{"formula": "wurtzite InSb", "sg": "P63mc", "case": "+1.8% shear strain between [1-100] and [0001]", "xc": "HSE06", "remark": "doubtful: the gap is so narrow that the bands may be crossed or inverted", "theoretical VBM–CBM gap [eV]": 0.11, "measured": "unstrained InSb (F-43m): band gap = 0.17 eV (298 K, direct)"}